Calculated properties

At the r2SCAN molecular dynamics level, the recoil ejection of SiCl from the surface of dimerized Si0.5Ge0.5(100) (2×1) with one Cl adsorbed on every dimer atom (kick 25° from the outward normal at a random open azimuth to the group SiCl as a whole, which has 3 Si-Ge bonds to the surface and whose Si lies 2.03 Å below the highest atom, 1.22 nm² cell at 0 K, one trajectory after a recoil of 7.851 eV) shows a greatest atomic displacement in the substrate at the instant the recoiling SiCl escapes of 0.55 Å.